Computed values

crystal & system & method & remark & result \\
\hline
Si(100)-(2×1), with one H on each dimer atom & ordered monolayer of the alkene C12H7F17 (Si-H* + R-CH=CH2 → Si-CH2CH2R*, R = 1H,1H,2H,2H-perfluorodecyl), 2.26 molecules per nm², 2 per cell & rev-vdW-DF2 & this kind of calculation missed its lab check; such changes were mostly too negative & change in work function on coating (the step in the vacuum level, with no band bending) -0.07 eV \\
bare α-Al2O3(0001) & ordered monolayer of the carboxylic acid C12H22O2 (R-COOH → RCOO* + H*, R = undec-10-enyl, H* on a surface anion), 5.11 molecules per nm², 1 per cell & BEEF-vdW on rev-vdW-DF2 geometries & this kind of calculation missed its lab check; such changes were mostly too negative & change in work function on coating (the step in the vacuum level, with no band bending) 0.09 eV \\
HfO2(-111) (monoclinic, clean surface) & ordered monolayer of the thiol C6H6S (R-SH → RS* + H*, R = phenyl, H* on a surface anion), 4.58 molecules/nm², 2 per cell & BEEF-vdW on rev-vdW-DF2 geometries & this kind of calculation missed its lab check; such changes were mostly too negative; protons moved, so the layer isn't quite the equation's product & change in work function on coating (the step in the vacuum level, with no band bending) -1.06 eV \\
(111) face of bare copper & ordered monolayer of the carboxylic acid C12H25NO2 (R-COOH → RCOO* + ½ H2, R = 11-aminoundecyl), 5.21 molecules/nm², 2 per cell & rev-vdW-DF2 & this kind of calculation missed its lab check; such changes were mostly too negative & change in work function on coating -0.66 eV \\